Simulation summary

Ba3PuSb2O9 (P-3m1) was studied in r2SCAN meta-GGA, where its volume equals 16 Å³/atom.
monoclinic C12H8Cu2N4S3 (P2/c) was studied in r2SCAN with spin–orbit coupling, where its r2SCAN gap with the coupling equals 1.42 eV.
orthorhombic TiMnSb (titanium manganese antimonide) (Pnma) was studied in r2SCAN meta-GGA, where its field gradient Vzz (Ti) equals -2.36 ×10²¹ V/m², its field gradient's asymmetry (Ti) equals 0.09, its quadrupole coupling size (Ti) equals 14.1 MHz, its highest NQR line (Ti) equals 3.02 MHz, its field gradient Vzz (Mn) equals 1.94 ×10²¹ V/m² and its field gradient's asymmetry (Mn) equals 0.67.
Within r2SCAN meta-GGA, tetragonal intermetallic V2CoPd9 (P4/mmm) is found to have an electrons per atom (filled shells, V 3d) of 3.7, a band centre from the Fermi level (filled shells, V 3d) of -2.02 eV, an electrons per atom (filled shells, Co 3d) of 7.5, a band centre from the Fermi level (filled shells, Co 3d) of -2.55 eV, an electrons per atom (filled shells, Pd 4d) of 9.3 and a band centre from the Fermi level (filled shells, Pd 4d) of -3.02 eV.
monoclinic C18H19BrO2 (P2_1) was studied in HSE06 hybrid DFT, where its calculated least direct gap equals 3.77 eV and its calculated band gap with spin-orbit coupling equals 3.73 eV.
tetragonal Co3MnN4 (cobalt manganese nitride) (I-42m) was studied in r2SCAN meta-GGA, where its interband ε2 (0.5 eV) equals 90, its interband ε2 (0.75 eV) equals 68, its interband ε2 (1 eV) equals 47, its interband ε2 (1.25 eV) equals 33, its interband ε2 (1.5 eV) equals 27 and its interband ε2 (2 eV) equals 22.
hexagonal Ta4ZnC2P (P-6m2) was studied in r2SCAN meta-GGA, where its states at Fermi level with spin-orbit coupling equals 0.31 per eV per atom and its cohesive energy with spin-orbit coupling equals 6.90 eV/atom.
Within r2SCAN meta-GGA, α″-Fe8N is found to have a mean Bader basin volume (Fe) of 11.6 Å³ and a mean Bader basin volume (N) of 8.3 Å³.
Within r2SCAN meta-GGA, tetragonal Pd5TlAs (palladium thallium arsenide) (P4/mmm) is found to have a field gradient Vzz (Tl) of -0.58 ×10²¹ V/m², a field gradient's asymmetry (Tl) of 0.00, a field gradient Vzz (As) of -0.08 ×10²¹ V/m², a field gradient's asymmetry (As) of 0.00, a quadrupole coupling size (As) of 0.636 MHz and a highest NQR line (As) of 0.318 MHz.
Within r2SCAN+rVV10, tetragonal intermetallic Sr2Pd4AuBi3 (P-4m2) is found to have a density of 9.85 g/cm³.
Within r2SCAN+U+rVV10, triclinic CuFeBr3Cl (P1) is found to have a formation energy of -0.6 eV/atom.
tetragonal Au5GeBi (P4/mmm) was studied in r2SCAN meta-GGA, where its nearest neighbours (Au–Au) equals 2.89 Å, its nearest neighbours (Au–Ge) equals 2.89 Å and its nearest neighbours (Au–Bi) equals 3.00 Å.
Within r2SCAN meta-GGA, γ-GdH3 is found to have a net magnetic moment of 0.0 μB/atom.
Within r2SCAN meta-GGA, orthorhombic Hf3CAs (Cmcm) is found to have a states at the Fermi level of 0.36 per eV per atom.
orthorhombic UCrC2 (uranium chromium carbide) (Pnma) was studied in r2SCAN meta-GGA, where its resistivity times mean free path along worst axis equals 59.8 ×10⁻¹⁶ Ω m².
monoclinic C10H10Cl2N2Pd (C2/c) was studied in r2SCAN+rVV10, where its volume equals 11 Å³/atom.